DFT results

Within PBE, FeMo4Se8 in F-43m, No. 216 is found to have a density of 6.635 g/cm^3, an avg. NN distance r_NN of 2.448 angstrom, a lattice constant a of 10.24 angstrom and a mean distance between the iron site and the 4 closest atoms of 2.404 angstrom.